DFT results

At the ωB97X-D3(BJ) level, the product complex of the gas-phase ligand exchange PtHCl(CO)2 + AlH3 → PtH2(CO)2 + AlH2Cl (singlet) shows a distance between the Al and Cl atoms that become bonded in the reaction of 2.11 Å and a Mayer bond order of the Al–Cl bond formed in the reaction of 1.13.
According to ωB97X-D3(BJ), the gas-phase protolysis AlHCl2 + H2 → AlH2Cl + HCl has a length of the reacting Al–Cl bond in the first reactant of 2.08 Å, a MBO of the reacting Al–Cl bond in reactant 1 of 1.23, a Hirshfeld atomic charge on aluminum in reactant 1 of 0.54 e, a hydrogen-hydrogen internuclear separation in the reacting bond of the second reactant of 0.76 Å and a H-H Mayer bond order (reacting bond, second reactant) of 1.00.